First-principles data

Crystal & Space group & Method & G [GPa] & Young's modulus [GPa] \\
\hline
La12Mo11O36 & No. 2 & r2SCAN+U & 64 & 168 \\
CrSe2 & No. 12 & r²SCAN & 13 & 33 \\
Ni3Cu2Ga5 & P4/mmm & r²SCAN & 40 & 110 \\
CsZr3N4 & No. 194 & r2SCAN+rVV10 & 88 & 223 \\
ZnNi9O4(OH)8F4 & No. 10 & r2SCAN+U & 46 & 119 \\
MgCoPt2 & No. 123 & r²SCAN & 75 & 197 \\
Na2BaCu4O8 & No. 71 & r²SCAN & 24 & 64 \\
Sn3GeS8 & No. 81 & r2SCAN+rVV10 & 12 & 30 \\
HfZr2GeO8 & No. 121 & r²SCAN & 70 & 191 \\
Sr2FeScO5 & Pmc21 & r2SCAN+U & 61 & 156 \\
Ti3GaN & No. 63 & r²SCAN & 114 & 279 \\
Ba26TmO26N & No. 225 & GGA-PBEsol & 36 & 94 \\
KY2Th6Al14Te2 & P-6m2 & r²SCAN & 44 & 109 \\
NaLiSn3O7 & No. 2 & r2SCAN+rVV10 & 43 & 105 \\
NdB3C3 & Pm-3n & r²SCAN & 209 & 494 \\
Hf4Pd7Zn4 & No. 215 & r²SCAN & 30 & 84 \\
GdAsO4 & P4/nbm & r²SCAN & 78 & 201 \\
Y9Al & No. 65 & r²SCAN & 29 & 70 \\
Li7CuCl8 & No. 225 & r²SCAN & 20 & 51 \\
Sc2TaC2 & No. 164 & r²SCAN & 88 & 218 \\
Co3Zn4 & P-3m1 & r²SCAN & 63 & 162 \\
Ni3ZnN & No. 221 & r²SCAN & 76 & 204 \\
Ba2Ga & No. 62 & r2SCAN+rVV10 & 8 & 21 \\
Ca2V2O7 & No. 92 & r²SCAN & 39 & 101 \\